First-principles data

1. 4H-silicon carbide, substitutional Gd impurity at the Si site (Gd_Si), 4H polytype, quasicubic silicon site, -1 charge state: DFT-r2SCAN on-site IFC of Gd (softest axis) 21.4 eV/Å², Gd self-force constant in the principal direction of intermediate stiffness 23.5 eV/Å², on-site force constant of Gd along the stiffest direction 23.5 eV/Å²